Compound, Symmetry, Method, Result
AlAuMg, #62, r2SCAN, reflectance dip wavelength 430 nm; R_min at the reflectivity dip 57 %
Bi4Rh3Ba2, #69, r²SCAN+rVV10, plasma frequency ωp 1.99 eV; square root of the mean-square Fermi velocity 2.90 ×10⁵ m/s; λ × ρ0 39.8 ×10⁻¹⁶ Ω m²; lowest plasma frequency ωp 1.62 eV; maximum plasma energy ħω_p 2.36 eV; product of resistivity and electron mean free path along the most favourable axis 27.9 ×10⁻¹⁶ Ω m²